H adsorbed on the Si-terminated (112) surface of tetragonal WSi2 with 7.2 preadsorbed F atoms per nm², simulation cell of 1.24 nm² in the surface plane / rev-vdW-DF2 (remark: the surface itself rearranges; may include a further rebuilding of the surface) / minimum adsorbate–surface H–W distance 1.75 angstrom